First-principles data

Task: estimate the DFT-PBE result for Pd6Pt2GeSi7 (space group Pm) (remark: doubtful: it includes the strain energy of another functional's geometry).
Answer: enthalpy of mixing ΔH_mix from the Pm end members Pt8GeSi7 and Pd8GeSi7 -8.229 meV per atom